We ran DFT (PBEsol) on the (100) surface of MgRuGa [Amm2] (10.5 Å film) and found that its WF is 4.3 eV.
We ran DFT (PBEsol) on Ni3CuSn3(010) [Cm] (4.0 Å slab) and found that its WF is 4.6 eV.
We ran vdW-DF3-opt1 on MoNi2(001) [I4/mmm] (16.1 Å slab) and found that its WF is 4.5 eV.
We ran HSE06 hybrid DFT on a (001) slab of CoNi2Al2 (approximately 7 Å thick, indexed in the unit cell of the ordered structure) and found that its WF is 4.7 eV.
We ran r2SCAN+rVV10 on the (110) surface of NiSnSb [Pmn21] (8.7 Å film) and found that its WF is 4.5 eV.
When VW4Si3(101) [I4/mcm] (10.7 Å slab) is calculated with DFT (PBEsol), the WF is 4.6 eV.
When a (010) film of OsTe2 (about 13 Å thick, with S for the outermost Te) is calculated with MVS, the WF is 4.8 eV.
We ran HSE06 hybrid DFT on the (110) surface of MgYPdAu [F-43m] (7.2 Å film) and found that its WF is 3.4 eV.
When the (110) surface of Mg2PdAu8 [C2/m] (11.6 Å film) is calculated with r2SCAN+SOC, the WF is 4.5 eV.
When Ta2MoFe(110) [Fm-3m] (4.4 Å slab) is calculated with r2SCAN meta-GGA, the WF is 4.4 eV.
We ran DFT (PBEsol) on NiAl2(100) [Immm] (6.2 Å slab) and found that its WF is 4.6 eV.
When TiTaMo4(010) [Cmmm] (14.3 Å slab) is calculated with r2SCAN meta-GGA, the WF is 3.9 eV.
We ran HSE06 hybrid DFT on Co3Ni(11-20) [R-3m] (6.1 Å slab) and found that its WF is 4.2 eV.
We ran DFT (PBEsol) on CuO(100) [I4/m] (6.8 Å slab) and found that its WF is 4.8 eV. As measured, CuO (C2/c) has a work function of 5.34 eV (photoelectric threshold of semiconductor, surface possibly not fully clean).
We ran DFT-LDA on Ti2Cr2CN3(11-20) [R-3m] (5.9 Å slab) and found that its WF is 4.2 eV.
When the (11-20) surface of BaPdNiGa [R3m] (4.3 Å film) is calculated with DFT (PBEsol), the WF is 3.5 eV.
When ScV2B6(10-10) [P6/mmm] (4.5 Å slab) is calculated with r2SCAN meta-GGA, the WF is 5.3 eV.
When the (110) surface of TiNi2Sn [Fm-3m] (4.3 Å film) is calculated with DFT (PBEsol), the WF is 4.5 eV.
When Sc2Zr3Zn2(11-20) [R3m] (9.5 Å slab) is calculated with r2SCAN+SOC, the WF is 3.7 eV.
We ran DFT (PBEsol) on HfFe4Ge6(100) [I-42m] (9.1 Å slab) and found that its WF is 4.4 eV.
When Ag7In3(100) [C2/m] (7.3 Å slab) is calculated with r2SCAN meta-GGA, the WF is 4.3 eV.
When a silicon atom occupying a boron lattice site (SiB) in a sheet of BSe (1-in-32 replacement) is calculated with r2SCAN meta-GGA (remark: doubtful), the WF is 3.2 eV.
When MgRuRhSi(110) [F-43m] (8.4 Å slab) is calculated with BEEF-vdW, the WF is 4.5 eV.
When the (100) surface of D022 TaNi3 [I4/mmm] (5.4 Å film) is calculated with HSE06 hybrid DFT, the WF is 4.5 eV.
We ran PBEsol+SOC on the (0001) surface of Co2Si3 [P-3m1] (18.5 Å film) and found that its WF is 4.7 eV.
When a (110) slab of MgMnRhPt (roughly 9 angstroms thick) is calculated with HSE06 hybrid DFT, the WF is 4.2 eV.
When YTaAl(100) [P4/nmm] (8.1 Å slab) is calculated with r2SCAN meta-GGA, the WF is 3.5 eV.
We ran r2SCAN meta-GGA on AgCu3Al2(11-20) [P3m1] (4.1 Å slab) and found that its WF is 4.5 eV.
We ran r2SCAN meta-GGA on ScRhCoSi2(100) [I-4m2] (5.8 Å slab) and found that its WF is 4.5 eV.
When CaMg2Cu2(010) [C2/m] (8.1 Å slab) is calculated with r2SCAN+D3(BJ), the WF is 3.5 eV.
When L12 YbAl3(111) (9.7 Å slab) is calculated with DFT (PBEsol), the WF is 3.7 eV.
When Hf3Pd2NiGaAl2(010) [Amm2] (6.1 Å slab) is calculated with mBEEF, the WF is 4.0 eV.